[r2SCAN with independent particles and HSE06's gap, where absorption reaches 1 per μm] Al4Au3Mg4LiO12 (C2/m) (remark: by direct transitions alone, 0.85 eV above the indirect gap): photon energy at which absorption reaches 1 per μm = 3.09 eV
[r2SCAN+D4 with independent particles and HSE06's gap, where absorption reaches 1 per μm] Ga4Ge3SiSe4 (P-3m1): photon energy at which absorption reaches 1 per μm = 1.47 eV
[r2SCAN with independent particles and HSE06's gap, where absorption reaches 1 per μm] In2GaAsSe3 (P3m1) (remark: by direct transitions alone, 0.33 eV above the indirect gap): photon energy at which absorption reaches 1 per μm = 1.62 eV
[an independent-particle absorption spectrum (r2SCAN, shifted to HSE06's gap)] RaSc2O4 (Pnma) (remark: 0.80 eV above the gap): photon energy at which absorption reaches 1 per μm = 5.41 eV
[r2SCAN with independent particles and HSE06's gap, where absorption reaches 1 per μm] KNbO2 (P63/mmc) (remark: by direct transitions alone, 0.40 eV above the indirect gap): photon energy at which absorption reaches 1 per μm = 2.28 eV
[r2SCAN with independent particles and HSE06's gap, where absorption reaches 1 per μm] γ-GaSe (R3m) (remark: by direct transitions alone, 0.34 eV above the indirect gap): photon energy at which absorption reaches 1 per μm = 2.07 eV
[r2SCAN with independent particles and HSE06's gap, where absorption reaches 1 per μm] AlIn2CuLi2Te6 (I-42d), gap: HSE06, wavelength: 248, thickness: 500: photon energy at which absorption reaches 1 per μm = 2.11 eV
[r2SCAN+rVV10 with independent particles and HSE06's gap, where absorption reaches 1 per μm] Ge5As4P25 (C2): photon energy at which absorption reaches 1 per μm = 0.90 eV
[r2SCAN+rVV10 with independent particles and HSE06's gap, where absorption reaches 1 per μm] KRb3Te4 (Pbam) (remark: by direct transitions alone, 0.42 eV above the indirect gap): photon energy at which absorption reaches 1 per μm = 1.32 eV